First-principles data

optB88-vdW//rev-vdW-DF2 run on reaction Ru(C6H6)(tmm)* → Ru(CH2C(CH)CH2)(C6H6)* + H* on Ru(0001) precovered with 12.6 O per nm², 1.59 nm² cell, tmm: trimethylenemethane (remark: the same calculation in rev-vdW-DF2 missed its lab check on clean surfaces' barriers; includes a transfer of charge that depends on the cell, and is probably overstated; the barrier may be too low, as DFT didn't follow the whole path) finished: activation barrier relative to the adsorbed reactant = 1.32 eV
optB88-vdW//rev-vdW-DF2 run on dissociation of adsorbed CH3F into adsorbed CH3 and F on Mo(110) (remark: the same calculation in rev-vdW-DF2 missed its lab check) finished: activation barrier relative to the adsorbed reactant = 0.65 eV, transition-state energy referenced to the vapor-phase reactant = 0.27 eV